Simulation summary

compound & symmetry & case & functional & DOS within ~0.2 eV of EF [states/eV per atom] \\
\hline
NiCuAl2(110) & P4/mmm, tetragonal & d_slab = 6.1 Å & DFT-PBEsol & 0.437 \\